{"compound": "GaAs (110) surface, bare before adsorption, with 13.3 × 10¹⁴ H atoms/cm² adsorbed", "system": "surface unit cell of 1.35 nm²", "method": "r2SCAN+rVV10", "remark": "a rebuilt layer, which a real surface needn't reach; from a provisional projection", "mean ICOHP of the intact Ga–As back bonds before modification, for surface Ga bonded to 1 H of the added atoms [eV]": -5.34, "mean ICOHP of the intact Ga–As back bonds after modification, for surface Ga bonded to 1 added H [eV]": -4.87}